First-principles data

Within DFT-HSE06, MgHg₄Te₅ (space group Cmc2₁) is found to have a calculated minimum direct energy gap of 0.62 eV and a calculated energy gap including spin-orbit interaction of 0.34 eV.